Crystal  Symmetry  System  Method  Remark  Calculated band gap [eV]  measured
CrCoPt2  P4/mmm  -  LDA (VWN)  doubtful  0.00  -
Zr4PdPt3Ge4  Pm  -  r2SCAN meta-GGA  -  0.00  -
Sc3C  R-3m  (11-20) surface plane, 6.5 Å thick  HSE06 hybrid DFT  -  0.00  -
Hf3Au5  P4/mmm  (110) surface plane, 12.4 Å thick  HSE06 hybrid DFT  -  0.00  -
Cs2AgCoI4Cl2  C2/m  -  HSE06 hybrid DFT  -  1.48  -
orthorhombic antimony triselenide  -  atomically thin sheet, 1L nanosheet  HSE06@PBE  -  1.29  bulk Sb2Se3 (orthorhombic, Pnma): band gap 1.2 eV (0 K, approximate)
ReSTe  P-1  atomically thin sheet, 1L nanosheet  rVV10  -  0.94  -
Ir2CoZn  I-4m2  (100) surface plane, 5.5 Å thick  DFT-LDA  -  0.00  -
Hf2ZrC2N  P3m1  -  r2SCAN+SOC  -  0.00  -
Pb4S2SeTe  C2/m  (100) surface plane, 7.0 Å thick  HSE06@PBE  -  0.97  -
Sc2In2GaN5  Immm  -  sX-LDA  -  1.72  -
Zr3Au  P4/mmm  (110) surface plane, 4.5 Å thick  MS-B86bl  -  0.00  bulk Zr3Au (Pm-3n): band gap 0 eV (a metal, no gap)
Mg2Sc2MnS6  -  (110) film, about 10 Å thick (on the ordered crystal's own axes), with O for the outermost S  HISS  -  3.05  -
Ti4Nb2CN5  C2/m  (100) surface plane, 4.5 Å thick  r2SCAN meta-GGA  -  0.00  -
Ru3RhPt2  P3m1  (11-20) surface plane, 5.4 Å thick  HSE03  -  0.00  -
V5Sn  Cmmm  (100) surface plane, 8.7 Å thick  r2SCAN meta-GGA  -  0.00  -
SiS (silicon monosulfide)  Cmc21  atomically thin sheet, 2 ML  rVV10  -  0.26  -
Li2BaGeO4  I-42m  -  GW (G0W0 from r2SCAN)  -  6.18  -
Sc8Si4TeSe3  R-3m  -  HSE06 hybrid DFT  -  0.00  -
Zr5TiC6  C2/m  (100) surface plane, 13.8 Å thick  HISS  -  0.00  -
IrRhCo2  I-4m2  (100) surface plane, 3.6 Å thick  DFT (PBEsol)  -  0.00  -
NbSe2IBr  P-1  -  HSE12s  -  1.77  -
RhPtPd2Ga2  Pmc21  (110) surface plane, 10.8 Å thick  HSE06 hybrid DFT  -  0.00  -
K2FeRuS6  R3m  -  LDA (VWN)  -  0.00  -